Computed values

rhombohedral SrSiF₆ (No. 166) by DFT-r2SCAN -> in-plane electron effective mass m*ab 0.52 m_0, electron mass parallel to the c-axis 0.52 m_0
monoclinic PdNpI₆ (No. 12) by r2SCAN+rVV10 -> electron mass parallel to the c-axis 0.77 m_0, me*[010] 2.4 m_0, conduction-band effective mass along the bc-plane normal 29 m_0
orthorhombic La₃CmO₄Cl₄ (No. 25) by DFT-r2SCAN -> electron effective mass along a 0.79 m_0, me*[010] 0.80 m_0, electron mass parallel to the c-axis 1.4 m_0
hexagonal CsMgCl₃ (No. 194) by r2SCAN+rVV10 -> in-plane electron effective mass m*ab 0.39 m_0, electron mass parallel to the c-axis 0.35 m_0
orthorhombic Sr₂MgBi₂ (No. 36) by r2SCAN+rVV10 -> electron effective mass along a 0.13 m_0, electron mass parallel to the c-axis 0.31 m_0, me*[010] 0.37 m_0
monoclinic Sr₂ErNpN₄ (No. 10) by DFT-r2SCAN -> me*[010] 0.30 m_0, electron mass 6° off the [101] direction 0.46 m_0, electron mass 9° off the [101̄] direction 1.2 m_0
chalcopyrite ZnSiAs₂ by DFT-r2SCAN -> in-plane electron effective mass m*ab 0.31 m_0, electron mass parallel to the c-axis 0.50 m_0
Ni15O16 (R-3m) by r2SCAN+U -> in-plane electron effective mass m*ab 2.8 m_0, electron mass parallel to the c-axis 6.1 m_0